Simulation summary

With ωB97M-V//ωB97X-D3(BJ), we obtain for the gas-phase dissociation ZnCpCl⁺ (rearranged) → ZnCp + Cl⁺ (remark: not checked against measurements) a reaction energy for dissociation at 0 K of 8.83 eV. With ωB97M-V//ωB97X-D3(BJ), we obtain for the gas-phase dissociation InMe2(GeH3)⁺ → InMe(GeH3)⁺ + CH3 (remark: not checked against measurements) a reaction energy for dissociation at 0 K of 0.72 eV. With ωB97M-V//ωB97X-D3(BJ), we obtain for the gas-phase dissociation WO2I2⁻ → WOI2⁻ + O (remark: not checked against measurements) a reaction energy for dissociation at 0 K of 7.22 eV. Calculations on the gas-phase dissociation Ru(EtCp)Me(CO)2⁺ → Ru(EtCp)(CO)2 + CH3⁺ with ωB97M-V//ωB97X-D3(BJ) (remark: not checked against measurements) yield a reaction energy for dissociation at 0 K of 4.52 eV. With ωB97M-V//ωB97X-D3(BJ), we obtain for the gas-phase dissociation Ir(Me-amd)(C2H4)2⁺ → Ir(Me-amd)(C2H4) + C2H4⁺ (Me-amd: N,N'-dimethylacetamidinato) (remark: not checked against measurements) a reaction energy for dissociation at 0 K of 5.72 eV. With ωB97M-V//ωB97X-D3(BJ), we obtain for the gas-phase dissociation GaMe(hfac)⁺ → GaMe⁺ + hfac (hfac: hexafluoroacetylacetonato) (remark: not checked against measurements) a reaction energy for dissociation at 0 K of 4.38 eV. Calculations on cleavage of free VOCl3⁺ into VCl3 and O with the charge retained on the O fragment with ωB97M-V//ωB97X-D3(BJ) (remark: not checked against measurements; unsure, as CCSD(T) disagrees) yield a reaction energy for dissociation at 0 K of 7.30 eV. With ωB97M-V//ωB97X-D3(BJ), we obtain for the gas-phase dissociation GaCl(AsH3)⁻ → Ga(AsH3) + Cl⁻ (remark: not checked against measurements) a reaction energy for dissociation at 0 K of 1.40 eV. Calculations on removal of one neutral fluorine atom from gaseous SeF3⁻ to leave SeF2⁻ with ωB97M-V//ωB97X-D3(BJ) (remark: not checked against measurements) yield a reaction energy for dissociation at 0 K of 3.75 eV. Calculations on the gas-phase dissociation La(SMe)3⁻ → La(SMe)2⁻ (rearranged) + SMe with ωB97M-V//ωB97X-D3(BJ) (remark: not checked against measurements) yield a reaction energy for dissociation at 0 K of 3.85 eV. Calculations on the gas-phase dissociation GeMeI⁺ → GeMe⁺ + I with ωB97M-V//ωB97X-D3(BJ) (remark: not checked against measurements) yield a reaction energy for dissociation at 0 K of 1.24 eV. Calculations on GeF3I⁻(g) → GeF3(g) + I⁻(g) with ωB97M-V//ωB97X-D3(BJ) (remark: not checked against measurements) yield a reaction energy for dissociation at 0 K of 1.82 eV.